Computed values

crystal & space group & observed & theory & elastic constant C44 [GPa] & Poisson's ratio (Hill average) & longitudinal speed of sound in a polycrystal [km/s] & transverse speed of sound in a polycrystal [km/s] & elastic Debye temperature [K] \\
\hline
Ag3Al4 & R-3m & - & MACE-MPA-0 (machine-learned potential) & 29.80 & 0.356 & 4.445 & 2.102 & 274.6 \\
chalcopyrite ZnGeP$_{2}$ & I$\bar{4}$2d, No. 122 & Debye temperature 428 K (chalcopyrite, calorimetric, 0 K value, low-temperature specific heat) & PET-OMat-S (machine-learned potential) & 63.52 & 0.224 & 5.905 & 3.521 & 424.1 \\